rev-vdW-DF2 predicts that *CH$_3$CH(CH$_3$)NCH$_2$ → *CH$_3$CH(CH$_3$)NCH + *H over Ni(111) (remark: this method missed its lab check) has a forward activation barrier from the adsorbed reactant of 0.23 eV and a transition-state energy referenced to the vapour-phase reactant of -1.25 eV. r2SCAN+rVV10 predicts that ZrO$_2$, tetragonal, S.G. P42/nmc, 6.25% of cation sites occupied by Ti (in-plane lattice fixed to the polar phase's (111) plane at +3% biaxial strain, most stable orientation of this phase, one Zr$_{30}$Ti$_2$O$_{64}$ special quasirandom structure) (remark: this method missed its lab check; the polar phase is strongly distorted; the tetragonal cell is distorted, and is tetragonal only on average) has a film energy relative to the polar orthorhombic phase (Pca2_1) film of -6.5 meV per formula unit. r2SCAN+rVV10 gives a single Co adatom on a 1-ML pseudomorphic Zn overlayer on Cu(111) (remark: the added element's arrangement is assumed) a distance to the closest Zn atom at the energetically most favorable site of 2.36 Å, an adsorption height at the most stable site, measured from the clean surface's topmost atom of 1.70 Å, a Bader charge at the preferred adsorption site of 0.11 e and an absolute Hirshfeld spin moment of the adatom at its most stable site of 2.00 μB. PBE0-D3(BJ) gives the gas-phase reaction PdCl2(tmeda) → PdCl(tmeda) + Cl (tmeda: tetramethylethylenediamine) a Pd-Cl bond length to the leaving ligand in the reactant of 2.268 Å, a Wiberg-Mayer bond order to the leaving group (total) of 0.55, a relaxed stretching force constant of the bond being broken of 186 N/m, a sum of Bader atomic charges over the leaving ligand in the reactant of -0.54 e and a ΔE$_{elec}$ for dissociation into unrelaxed fragments of 356 kJ/mol. transition-state theory on optB88-vdW//r2SCAN+rVV10 predicts that the reaction MoCl5 → MoCl4* + Cl* at a full inhibitor layer of butanal (bound by butanal → C4H7O* + ½ H2; 5.6 per nm²) on bare (100) face of TiN (at a gas pressure of 10 Pa, in a 1.78 nm² simulation cell) (remark: not checked against measurements; each molecule is taken to wait as the bound ion; from a constrained structure, not a true saddle; the adsorbed precursor is ionized, so this holds only at about one per cell; the inhibitors move aside, over an unknown barrier; the top may be a constrained point on the way into the layer; with estimated vibrations) has a log10 of the rate constant from the adsorbed state in s⁻¹ at 400 °C of 6.0. ωB97M-V//ωB97X-D3(BJ) predicts that the gas-phase dissociative electron attachment e⁻ + OsO3F2 → OsO3F⁻ + F (remark: not checked against measurements) has a thermodynamic threshold (T = 0 K) of -0.39 eV. LAK ΔSCF on r2SCAN geometries predicts that the O atom (of those within 4 Å) whose 1s level changes most at an O vacancy (charge +2) in non-crystalline In-Ga oxide of metal composition In:Ga = 1:5 (remark: not checked against measurements; a learned potential made the glass; some sites aren't minima in HSE06; some sites include a lasting rearrangement of the glass) has a 1σ spread of the O 1s core-level binding-energy shift over 8 sites of 0.70 eV. rev-vdW-DF2 predicts that Ta(NH$_2$)Br$_2$(ads) on nitrogen-terminated ε-TaN(10-11) has a net atoms-in-molecules (AIM) charge of the adsorbate of -0.23 e, a ΔWF on adsorption, 1.12 nm² per adsorbate of -0.27 eV and an ω$_{max}$ of the adsorbate (harmonic) of 3412 cm-1. ωB97M-V//r2SCAN+rVV10 gives the etch step Cl2(g) → Cl (on 1 Hf and 1 O) + Cl (on 1 Hf) (Cl2 breaking its Cl-Cl bond) on clean m-HfO$_2$(-111) (1.31 nm² slab cell) (remark: not checked against measurements) an adsorption energy before reaction (negative if bound) of -0.50 eV and an energy change from the separated reactants to the product of -0.89 eV. DD-PBE0 on HSE06 geometries gives an iron-for-indium substitution in bixbyite In$_2$O$_3$ (No. 206) (charge +2, spin 3/2, on the In site with 6 O at a mean 2.18 Å, about S6 symmetry, nucleus: In with 6 O at 2.10 to 2.33 Å, 3.33 Å from the atom with the most spin, mean of 6 alike) (remark: the isotropic part lacks core polarization) an isotropic part of the ¹¹⁵In hyperfine interaction of 17.8 MHz and a b(¹¹⁵In) (A∥ = a + 2b) of 1.79 MHz. r2SCAN-D4/SMD//B3LYP-D4 predicts that the aqueous oxidation of the Si-B bond of Si(OH)3-BH3⁻ (a cluster model of boron-doped silicon) by peracetic acid (single-step oxidation in 1 M etchant, 3 extra water molecules treated explicitly) (remark: this method missed its lab check) has a Gibbs free energy of the reactant complex relative to the separated reactants at 25 °C of 10.4 kJ/mol, a ΔG(separated reactants → TS, 25 °C) for concerted formation of Si–O and B–O and cleavage of Si–B and O–O of 46.7 kJ/mol and a ΔG$_{PC}$ relative to isolated reactants (T = 25 °C) of -489.0 kJ/mol. harmonic transition-state theory on RPBE//rev-vdW-DF2 predicts that the reaction of adsorbed H$_2$ with adsorbed F to give adsorbed HF and adsorbed H on the Al-terminated (100) surface of RuAl (remark: a lower minimum than the products' lies just after the saddle) has a log10 of the site-normalized backward rate constant in s⁻¹ at unit coverages, 300 °C of 12.2. r2SCAN ΔSCF on r2SCAN+rVV10 geometries gives a Cl atom (bonded to Ga of the surface) of reacted SiH2Cl2 (split into ClH2Si (on O and Zn) and Cl (on Ga)) on bare, unpassivated amorphous InGaZnO$_4$ (adsorbate coverage of 0.86 per nm²) (remark: not checked against measurements; one small patch, and a learned potential made the glass; other products may be lower) a Cl 2p3/2 CLS vs. Si-bonded Cl in gas-phase SiH$_2$Cl$_2$ of -1.72 eV, a Cl 2p3/2 initial-state shift vs. Si-bound Cl in SiH$_2$Cl$_2$(g) of -0.19 eV and a Cl 2p3/2 core-level shift minus its initial-state part, relative to Cl bonded to Si in gas-phase SiH$_2$Cl$_2$ of -1.53 eV. HSE06 ΔSCF gives a Si atom (bonded to 1 O at 1.67 Å and 3 Si at 2.36 to 2.42 Å; 0.5 Å into the Si from the Si/SiO2 interface at the channel's lower face) in a stack of HfO2/SiO2 on Si(001) (model 2) (remark: atoms' shifts narrowly missed their lab check; one small model of the interface; the frozen core made Si's shifts 12% too large in test molecules) a Si 2p XPS peak shift towards higher binding energy from the average position inside the elemental silicon of 1.07 eV. r2SCAN+rVV10 gives wurtzite AlN doped with 33.3% In on the cation sites (film orientation (0001), biaxial strain -3%, one Al$_{32}$In$_{16}$N$_{48}$ SQS, switching path: uniform, via layered hexagonal) a transition-state cell volume normalized per cation site of 24.53 Å^3, a transition-state c/a ratio of 1.822 and a calculated bandgap (at the transition state) of 1.6 eV. rev-vdW-DF2 gives CH3CH2CH3 adsorbed on Sc/Si-terminated ScSi(010) (axes c < a < b) (remark: this method missed its lab check; the program warned about an electronic state) an adsorption energy, with more negative values meaning stronger binding of -0.51 eV and an E$_f$ (vs. CH$_4$(g), H$_2$(g)) of 0.82 eV.